Calculated properties

Sr4CaCd [No. 123]
functional: HSE06
lowest q = 0 optical phonon frequency ν_opt (minus sign if imaginary): 39.67 cm-1

Sc3MoN4 [No. 13]
functional: PET-OMat-S (machine-learned potential)
lowest q = 0 optical phonon frequency ν_opt (minus sign if imaginary): 38.23 cm-1